1. SrCa3Ge4 [Cm]: r2SCAN volume 25.7 Å³/atom
2. YZrZn2 [Amm2]: PET-MAD-S 1.6 (machine-learned potential) volume 20.8 Å³/atom
3. Ca2CdAl7 [P4mm]: PBEsol volume 20.9 Å³/atom
4. CaPtAu2 [P4/mmm]: optPBE-vdW volume 19.0 Å³/atom